Q: What does r²SCAN shifted to the HSE06 gap give for KBe₂PH₂ (space group Cmcm)?
A: The direct-transition absorption onset at α = 1 × 10⁴ cm⁻¹ is 4.15 eV, the calculated absorption onset relative to the band gap is 0.81 eV, the direct-transition absorption onset at α = 10 × 10⁴ cm⁻¹ is 4.73 eV, the absorption coefficient at 589 nm from direct transitions is 0.00 per μm and the maximum theoretical PV efficiency for a 0.5-micrometer-thick absorber (direct absorption only) is 0.0 %.

Task: estimate the r²SCAN shifted to the HSE06 gap result for Ba₃Bi(BO₃)₃ (space group R3̄).
Answer: direct-transition absorption onset at α = 1 × 10⁴ cm⁻¹ 4.65 eV, calculated absorption onset relative to the band gap 0.02 eV, direct-transition absorption onset at α = 10 × 10⁴ cm⁻¹ 4.68 eV, absorption coefficient at 589 nm from direct transitions 0.00 per μm and maximum theoretical PV efficiency for a 0.5-micrometer-thick absorber (direct absorption only) 0.0 %

Q: What does r²SCAN+rVV10 shifted to the HSE06 gap give for orthorhombic cesium lead tribromide (space group Pnma)?
A: The direct-transition absorption onset at α = 1 × 10⁴ cm⁻¹ is 3.86 eV, the calculated absorption onset relative to the band gap is 0.15 eV, the direct-transition absorption onset at α = 10 × 10⁴ cm⁻¹ is 4.62 eV, the absorption coefficient at 589 nm from direct transitions is 0.00 per μm and the maximum theoretical PV efficiency for a 0.5-micrometer-thick absorber (direct absorption only) is 0.1 %.

Task: estimate the r²SCAN+rVV10 shifted to the HSE06 gap result for C6H3Cl2OTl (space group P21/c).
Answer: direct-transition absorption onset at α = 1 × 10⁴ cm⁻¹ 3.93 eV, calculated absorption onset relative to the band gap 0.15 eV, direct-transition absorption onset at α = 10 × 10⁴ cm⁻¹ 4.09 eV, absorption coefficient at 589 nm from direct transitions 0.00 per μm and maximum theoretical PV efficiency for a 0.5-micrometer-thick absorber (direct absorption only) 0.1 %

Task: estimate the r²SCAN+U shifted to the HSE06 gap result for MgCrF₄ (space group C2/c).
Answer: direct-transition absorption onset at α = 1 × 10⁴ cm⁻¹ 4.84 eV, calculated absorption onset relative to the band gap 0.30 eV, direct-transition absorption onset at α = 10 × 10⁴ cm⁻¹ 9.18 eV, absorption coefficient at 589 nm from direct transitions 0.00 per μm and maximum theoretical PV efficiency for a 0.5-micrometer-thick absorber (direct absorption only) 0.0 %

Task: estimate the r²SCAN shifted to the HSE06 gap result for strontium stannate (space group R3̄c).
Answer: direct-transition absorption onset at α = 1 × 10⁴ cm⁻¹ 4.02 eV, calculated absorption onset relative to the band gap 0.54 eV, direct-transition absorption onset at α = 10 × 10⁴ cm⁻¹ 4.55 eV, absorption coefficient at 589 nm from direct transitions 0.00 per μm and maximum theoretical PV efficiency for a 0.5-micrometer-thick absorber (direct absorption only) 0.0 %

Task: estimate the r²SCAN shifted to the HSE06 gap result for YAl7N8 (space group Cm).
Answer: direct-transition absorption onset at α = 1 × 10⁴ cm⁻¹ 5.04 eV, calculated absorption onset relative to the band gap 0.51 eV, direct-transition absorption onset at α = 10 × 10⁴ cm⁻¹ 5.70 eV, absorption coefficient at 589 nm from direct transitions 0.00 per μm and maximum theoretical PV efficiency for a 0.5-micrometer-thick absorber (direct absorption only) 0.0 %

Task: estimate the r²SCAN+rVV10 shifted to the HSE06 gap result for xenon difluoride (space group I4/mmm).
Answer: direct-transition absorption onset at α = 1 × 10⁴ cm⁻¹ 4.73 eV, calculated absorption onset relative to the band gap 0.45 eV, direct-transition absorption onset at α = 10 × 10⁴ cm⁻¹ 6.43 eV, absorption coefficient at 589 nm from direct transitions 0.00 per μm and maximum theoretical PV efficiency for a 0.5-micrometer-thick absorber (direct absorption only) 0.0 %

Task: estimate the r²SCAN shifted to the HSE06 gap+SOC result for Ba₃SrPa₂O₉ (space group C2).
Answer: direct-transition absorption onset at α = 1 × 10⁴ cm⁻¹ 5.44 eV, calculated absorption onset relative to the band gap 0.62 eV, direct-transition absorption onset at α = 10 × 10⁴ cm⁻¹ 6.09 eV, absorption coefficient at 589 nm from direct transitions 0.00 per μm and maximum theoretical PV efficiency for a 0.5-micrometer-thick absorber (direct absorption only) 0.0 %

Q: What does r²SCAN+U shifted to the HSE06 gap give for CeSmO₂Cl₂ (space group P4mm) (remark: 4f levels left out)?
A: The direct-transition absorption onset at α = 1 × 10⁴ cm⁻¹ is 5.23 eV, the calculated absorption onset relative to the band gap is 1.83 eV, the direct-transition absorption onset at α = 10 × 10⁴ cm⁻¹ is 7.31 eV, the absorption coefficient at 589 nm from direct transitions is 0.00 per μm and the maximum theoretical PV efficiency for a 0.5-micrometer-thick absorber (direct absorption only) is 0.1 %.

Q: What does r²SCAN shifted to the HSE06 gap give for yttrium indium oxide (space group P6₃/mmc)?
A: The direct-transition absorption onset at α = 1 × 10⁴ cm⁻¹ is 3.96 eV, the calculated absorption onset relative to the band gap is 0.38 eV, the direct-transition absorption onset at α = 10 × 10⁴ cm⁻¹ is 4.63 eV, the absorption coefficient at 589 nm from direct transitions is 0.00 per μm and the maximum theoretical PV efficiency for a 0.5-micrometer-thick absorber (direct absorption only) is 0.0 %.

Task: estimate the r²SCAN shifted to the HSE06 gap result for YB5O9 (space group P21/c).
Answer: direct-transition absorption onset at α = 1 × 10⁴ cm⁻¹ 7.53 eV, calculated absorption onset relative to the band gap 0.13 eV, direct-transition absorption onset at α = 10 × 10⁴ cm⁻¹ 7.88 eV, absorption coefficient at 589 nm from direct transitions 0.00 per μm and maximum theoretical PV efficiency for a 0.5-micrometer-thick absorber (direct absorption only) 0.0 %

Q: What does r²SCAN shifted to the HSE06 gap give for Cs₂ZnZr₂F₁₂·6H₂O (space group P2₁/c)?
A: The direct-transition absorption onset at α = 1 × 10⁴ cm⁻¹ is 8.15 eV, the calculated absorption onset relative to the band gap is 0.47 eV, the direct-transition absorption onset at α = 10 × 10⁴ cm⁻¹ is 9.28 eV, the absorption coefficient at 589 nm from direct transitions is 0.00 per μm and the maximum theoretical PV efficiency for a 0.5-micrometer-thick absorber (direct absorption only) is 0.0 %.

Q: What does r²SCAN shifted to the HSE06 gap give for K₃IrF₆ (space group P2₁/c)?
A: The direct-transition absorption onset at α = 1 × 10⁴ cm⁻¹ is 4.89 eV, the calculated absorption onset relative to the band gap is 0.10 eV, the direct-transition absorption onset at α = 10 × 10⁴ cm⁻¹ is 9.06 eV, the absorption coefficient at 589 nm from direct transitions is 0.00 per μm and the maximum theoretical PV efficiency for a 0.5-micrometer-thick absorber (direct absorption only) is 0.0 %.

Q: What does r²SCAN+U+rVV10 shifted to the HSE06 gap give for CsFeSbCl₆ (space group C2)?
A: The direct-transition absorption onset at α = 1 × 10⁴ cm⁻¹ is 3.70 eV, the calculated absorption onset relative to the band gap is 0.14 eV, the direct-transition absorption onset at α = 10 × 10⁴ cm⁻¹ is 4.42 eV, the absorption coefficient at 589 nm from direct transitions is 0.00 per μm and the maximum theoretical PV efficiency for a 0.5-micrometer-thick absorber (direct absorption only) is 0.5 %.

Task: estimate the r²SCAN+rVV10 shifted to the HSE06 gap result for DBTTF (space group Cc).
Answer: direct-transition absorption onset at α = 1 × 10⁴ cm⁻¹ 2.84 eV, calculated absorption onset relative to the band gap 0.01 eV, direct-transition absorption onset at α = 10 × 10⁴ cm⁻¹ 3.31 eV, absorption coefficient at 589 nm from direct transitions 0.00 per μm and maximum theoretical PV efficiency for a 0.5-micrometer-thick absorber (direct absorption only) 5.9 %

Q: What does r²SCAN shifted to the HSE06 gap give for strontium cyanate (space group R3c)?
A: The direct-transition absorption onset at α = 1 × 10⁴ cm⁻¹ is 5.70 eV, the calculated absorption onset relative to the band gap is 0.32 eV, the direct-transition absorption onset at α = 10 × 10⁴ cm⁻¹ is 6.17 eV, the absorption coefficient at 589 nm from direct transitions is 0.00 per μm and the maximum theoretical PV efficiency for a 0.5-micrometer-thick absorber (direct absorption only) is 0.0 %.

Task: estimate the r²SCAN+rVV10 shifted to the HSE06 gap result for TcSO₆F (space group P2₁/c).
Answer: direct-transition absorption onset at α = 1 × 10⁴ cm⁻¹ 4.43 eV, calculated absorption onset relative to the band gap 0.06 eV, direct-transition absorption onset at α = 10 × 10⁴ cm⁻¹ 4.47 eV, absorption coefficient at 589 nm from direct transitions 0.00 per μm and maximum theoretical PV efficiency for a 0.5-micrometer-thick absorber (direct absorption only) 0.0 %

Task: estimate the r²SCAN shifted to the HSE06 gap result for Rb₃PbMg₂F₉ (space group P3̄m1).
Answer: direct-transition absorption onset at α = 1 × 10⁴ cm⁻¹ 6.74 eV, calculated absorption onset relative to the band gap 0.06 eV, direct-transition absorption onset at α = 10 × 10⁴ cm⁻¹ 6.75 eV, absorption coefficient at 589 nm from direct transitions 0.00 per μm and maximum theoretical PV efficiency for a 0.5-micrometer-thick absorber (direct absorption only) 0.0 %

Task: estimate the r²SCAN+rVV10 shifted to the HSE06 gap result for C₉H₁₃ClN₂O₆ (space group P2₁).
Answer: direct-transition absorption onset at α = 1 × 10⁴ cm⁻¹ 3.70 eV, calculated absorption onset relative to the band gap 0.01 eV, direct-transition absorption onset at α = 10 × 10⁴ cm⁻¹ 3.72 eV, absorption coefficient at 589 nm from direct transitions 0.00 per μm and maximum theoretical PV efficiency for a 0.5-micrometer-thick absorber (direct absorption only) 0.6 %

Q: What does r²SCAN+rVV10 shifted to the HSE06 gap give for Rb4HCl3 (space group Cmmm)?
A: The direct-transition absorption onset at α = 1 × 10⁴ cm⁻¹ is 4.99 eV, the calculated absorption onset relative to the band gap is 0.21 eV, the direct-transition absorption onset at α = 10 × 10⁴ cm⁻¹ is 5.14 eV, the absorption coefficient at 589 nm from direct transitions is 0.00 per μm and the maximum theoretical PV efficiency for a 0.5-micrometer-thick absorber (direct absorption only) is 0.0 %.

Task: estimate the r²SCAN shifted to the HSE06 gap+SOC result for K2Li4UO6 (space group P-3m1).
Answer: direct-transition absorption onset at α = 1 × 10⁴ cm⁻¹ 4.67 eV, calculated absorption onset relative to the band gap 1.00 eV, direct-transition absorption onset at α = 10 × 10⁴ cm⁻¹ 5.80 eV, absorption coefficient at 589 nm from direct transitions 0.00 per μm and maximum theoretical PV efficiency for a 0.5-micrometer-thick absorber (direct absorption only) 0.0 %

Task: estimate the r²SCAN+U shifted to the HSE06 gap result for BaLaMnO₄ (space group Pnma).
Answer: direct-transition absorption onset at α = 1 × 10⁴ cm⁻¹ 3.46 eV, calculated absorption onset relative to the band gap 0.06 eV, direct-transition absorption onset at α = 10 × 10⁴ cm⁻¹ 4.37 eV, absorption coefficient at 589 nm from direct transitions 0.00 per μm and maximum theoretical PV efficiency for a 0.5-micrometer-thick absorber (direct absorption only) 0.8 %

Q: What does r²SCAN+U+rVV10 shifted to the HSE06 gap give for K₂PbMnBr₆ (space group R3̄)?
A: The direct-transition absorption onset at α = 1 × 10⁴ cm⁻¹ is 4.04 eV, the calculated absorption onset relative to the band gap is 0.17 eV, the direct-transition absorption onset at α = 10 × 10⁴ cm⁻¹ is 4.35 eV, the absorption coefficient at 589 nm from direct transitions is 0.00 per μm and the maximum theoretical PV efficiency for a 0.5-micrometer-thick absorber (direct absorption only) is 0.0 %.

Q: What does r²SCAN+U+rVV10 shifted to the HSE06 gap give for Cs₃Tl₃CrBr₈ (space group C2/m)?
A: The direct-transition absorption onset at α = 1 × 10⁴ cm⁻¹ is 4.47 eV, the calculated absorption onset relative to the band gap is 1.54 eV, the direct-transition absorption onset at α = 10 × 10⁴ cm⁻¹ is 5.82 eV, the absorption coefficient at 589 nm from direct transitions is 0.00 per μm and the maximum theoretical PV efficiency for a 0.5-micrometer-thick absorber (direct absorption only) is 0.8 %.

Task: estimate the r²SCAN+rVV10 shifted to the HSE06 gap result for Na2AlBr5 (space group Cmcm).
Answer: direct-transition absorption onset at α = 1 × 10⁴ cm⁻¹ 4.43 eV, calculated absorption onset relative to the band gap 0.31 eV, direct-transition absorption onset at α = 10 × 10⁴ cm⁻¹ 4.85 eV, absorption coefficient at 589 nm from direct transitions 0.00 per μm and maximum theoretical PV efficiency for a 0.5-micrometer-thick absorber (direct absorption only) 0.0 %

Task: estimate the r²SCAN shifted to the HSE06 gap+SOC result for Tl2PbBr2F2 (space group I4/mmm).
Answer: direct-transition absorption onset at α = 1 × 10⁴ cm⁻¹ 3.11 eV, calculated absorption onset relative to the band gap 0.07 eV, direct-transition absorption onset at α = 10 × 10⁴ cm⁻¹ 3.62 eV, absorption coefficient at 589 nm from direct transitions 0.00 per μm and maximum theoretical PV efficiency for a 0.5-micrometer-thick absorber (direct absorption only) 3.3 %

Task: estimate the r²SCAN+U+rVV10 shifted to the HSE06 gap result for Ni(OH)F (space group R3m).
Answer: direct-transition absorption onset at α = 1 × 10⁴ cm⁻¹ 5.76 eV, calculated absorption onset relative to the band gap 0.38 eV, direct-transition absorption onset at α = 10 × 10⁴ cm⁻¹ 6.59 eV, absorption coefficient at 589 nm from direct transitions 0.00 per μm and maximum theoretical PV efficiency for a 0.5-micrometer-thick absorber (direct absorption only) 0.0 %

Task: estimate the r²SCAN shifted to the HSE06 gap result for NdIrH6 (space group R-3m) (remark: 4f levels left out).
Answer: direct-transition absorption onset at α = 1 × 10⁴ cm⁻¹ 3.94 eV, calculated absorption onset relative to the band gap 0.82 eV, direct-transition absorption onset at α = 10 × 10⁴ cm⁻¹ 4.03 eV, absorption coefficient at 589 nm from direct transitions 0.00 per μm and maximum theoretical PV efficiency for a 0.5-micrometer-thick absorber (direct absorption only) 0.0 %

Task: estimate the r²SCAN+U+rVV10 shifted to the HSE06 gap result for Ag₂MnCl₄ (space group I4̄2m).
Answer: direct-transition absorption onset at α = 1 × 10⁴ cm⁻¹ 3.72 eV, calculated absorption onset relative to the band gap 0.05 eV, direct-transition absorption onset at α = 10 × 10⁴ cm⁻¹ 5.42 eV, absorption coefficient at 589 nm from direct transitions 0.00 per μm and maximum theoretical PV efficiency for a 0.5-micrometer-thick absorber (direct absorption only) 0.5 %

Task: estimate the r²SCAN shifted to the HSE06 gap result for MgAlCrS4 (space group Imma).
Answer: direct-transition absorption onset at α = 1 × 10⁴ cm⁻¹ 3.07 eV, calculated absorption onset relative to the band gap 0.28 eV, direct-transition absorption onset at α = 10 × 10⁴ cm⁻¹ 3.41 eV, absorption coefficient at 589 nm from direct transitions 0.00 per μm and maximum theoretical PV efficiency for a 0.5-micrometer-thick absorber (direct absorption only) 3.5 %

Task: estimate the r²SCAN+U shifted to the HSE06 gap result for ludwigite-type Ni₂CrO₂(BO₃).
Answer: direct-transition absorption onset at α = 1 × 10⁴ cm⁻¹ 4.81 eV, calculated absorption onset relative to the band gap 0.34 eV, direct-transition absorption onset at α = 10 × 10⁴ cm⁻¹ 5.08 eV, absorption coefficient at 589 nm from direct transitions 0.00 per μm and maximum theoretical PV efficiency for a 0.5-micrometer-thick absorber (direct absorption only) 0.0 %